Calculated properties

HSEsol predicts that Ti2W2N3 in I4/mmm has a N(E) within ~0.2 eV of EF of 0.265 states/eV per atom.

BEEF-vdW predicts that Al₂Hg₂ScBa in P3̄m1 has a N(E) within ~0.2 eV of EF of 0.543 states/eV per atom, a modulus of rigidity (Hill average) of 30.61 GPa, a Young's modulus (Voigt–Reuss–Hill average) of 75.93 GPa, a C11 of 105.3 GPa, a C12 of 36.66 GPa and a C13 of 22.62 GPa.

r²SCAN gives ScAlIn in F-43m a N(E) within ~0.2 eV of EF of 0.633 states/eV per atom, a mean magnitude of the group velocity on the Fermi surface of 4.498 10⁵ m/s, a directionally averaged bare plasma frequency of 3.983 eV and a direction-averaged resistivity scaling figure of merit (ρ0λ) of 14.57 10⁻¹⁶ Ω m².

r²SCAN+D3(BJ)-ATM predicts that Ta2RhSi2 in P4/mbm has a N(E) within ~0.2 eV of EF of 0.546 states/eV per atom.

GGA-PBEsol predicts that Al₂Cu₂ZrY in P6̄m2 (lattice fixed to that of YZrCu₂Ga₂) has a N(E) within ~0.2 eV of EF of 0.824 states/eV per atom.

GGA-PBEsol predicts that NiLa₂Ba in R3m has a N(E) within ~0.2 eV of EF of 1.376 states/eV per atom and a mean magnitude of the group velocity on the Fermi surface of 1.783 10⁵ m/s.

DFT-LDA gives TiZrC in Pmmn a N(E) within ~0.2 eV of EF of 0.710 states/eV per atom.

GGA-PBEsol predicts that Sn₂Rh₃Sr in P6mm (lattice fixed to that of CaRh₃Sn₂) has a N(E) within ~0.2 eV of EF of 0.535 states/eV per atom, a directionally averaged bare plasma frequency of 4.607 eV, an ωp (basal plane) of 2.668 eV, a Drude plasma energy ħω_p along the c axis of 7.031 eV, a direction-averaged resistivity scaling figure of merit (ρ0λ) of 14.45 10⁻¹⁶ Ω m² and a basal-plane ρλ of 31.91 10⁻¹⁶ Ω m².

AM05 gives In₄Au₂Pd in R3̄m a N(E) within ~0.2 eV of EF of 0.379 states/eV per atom.

MS2 gives Ti₂SiSb₃ in P4̄m2 a N(E) within ~0.2 eV of EF of 0.365 states/eV per atom.

r²SCAN-L predicts that Al₂Ga₃Lu in P3̄m1 has a N(E) within ~0.2 eV of EF of 0.207 states/eV per atom.

optB88-vdW predicts that Lu₂BaSe₃ in P3̄m1 has a N(E) within ~0.2 eV of EF of 0.443 states/eV per atom, a modulus of rigidity (Hill average) of 29.28 GPa, a Young's modulus (Voigt–Reuss–Hill average) of 76.33 GPa, a C11 of 101.6 GPa, a C12 of 32.36 GPa and a C13 of 57.58 GPa.

r²SCAN gives NbTiSiC in P3̄m1 a N(E) within ~0.2 eV of EF of 0.393 states/eV per atom.

r²SCAN gives Pt₂Mg₂Ca in I4/mmm (lattice fixed to that of CaMg₂Au₂) a N(E) within ~0.2 eV of EF of 0.352 states/eV per atom, a directionally averaged bare plasma frequency of 5.201 eV, an ωp (basal plane) of 4.198 eV, a Drude plasma energy ħω_p along the c axis of 6.774 eV, a direction-averaged resistivity scaling figure of merit (ρ0λ) of 15.48 10⁻¹⁶ Ω m² and a basal-plane ρλ of 23.25 10⁻¹⁶ Ω m².

r²SCAN predicts that Sb₃GaN₂As₂ in Amm2 (lattice fixed to that of In₃GaN₂As₂) has a N(E) within ~0.2 eV of EF of 0.398 states/eV per atom.

GGA-PBEsol predicts that Ga₄WHf in F4̄3m has a N(E) within ~0.2 eV of EF of 0.653 states/eV per atom, a modulus of rigidity (Hill average) of 27.10 GPa, a Young's modulus (Voigt–Reuss–Hill average) of 76.41 GPa, a C11 of 176.9 GPa, a C12 of 122.8 GPa and a C44 of 27.16 GPa.

GGA-PBEsol predicts that TiPtAu in P4/nmm has a N(E) within ~0.2 eV of EF of 0.426 states/eV per atom, a modulus of rigidity (Hill average) of 51.83 GPa, a Young's modulus (Voigt–Reuss–Hill average) of 143.1 GPa, a C11 of 226.7 GPa, a C12 of 213.2 GPa and a C13 of 148.5 GPa.

GGA-PBEsol predicts that SnInCu in F4̄3m has a N(E) within ~0.2 eV of EF of 0.366 states/eV per atom, a mean magnitude of the group velocity on the Fermi surface of 11.53 10⁵ m/s, a modulus of rigidity (Hill average) of 25.13 GPa, a Young's modulus (Voigt–Reuss–Hill average) of 67.60 GPa, a C11 of 113.2 GPa and a C12 of 52.61 GPa.

GGA-PBEsol predicts that In₂Sr in I4₁/amd has a N(E) within ~0.2 eV of EF of 0.572 states/eV per atom, a directionally averaged bare plasma frequency of 4.065 eV, an ωp (basal plane) of 4.292 eV, a Drude plasma energy ħω_p along the c axis of 3.568 eV, a direction-averaged resistivity scaling figure of merit (ρ0λ) of 17.55 10⁻¹⁶ Ω m² and a basal-plane ρλ of 15.12 10⁻¹⁶ Ω m².

GGA-PBEsol gives CaCu5-type Pt₅Sr (biaxially strained by +2.4% in the (101̄0) plane, cell otherwise fixed) a N(E) within ~0.2 eV of EF of 0.649 states/eV per atom, a strain-induced change in total energy of 27.35 meV per atom and a mean in-plane stress (negative in compression) of 9.354 GPa.

WC gives D019 InNi₃ (biaxially strained by +4.5% in the (112̄0) plane, cell otherwise fixed) a N(E) within ~0.2 eV of EF of 1.184 states/eV per atom, a spin polarization ratio near the Fermi energy of -45.44 % and a maximum spin magnetic moment on a single atom of 0.219 μB.

DFT-LDA gives Zr₂Se in P6₃/mmc (under biaxial strain of +1.5% in the (112̄0) plane) a N(E) within ~0.2 eV of EF of 0.541 states/eV per atom, a strain-induced change in total energy of 6.442 meV per atom and a mean in-plane stress (negative in compression) of 3.283 GPa.

BEEF-vdW predicts that WNbTaSi₆ in P2 has a N(E) within ~0.2 eV of EF of 0.297 states/eV per atom.

rev-vdW-DF2+SOC gives InFeMn₂ in F4̄3m (remark: not the ground state) a N(E) within ~0.2 eV of EF of 1.014 states/eV per atom, a maximum spin magnetic moment on a single atom of 2.898 μB and a largest orbital moment magnitude on any atom of 0.061 μB.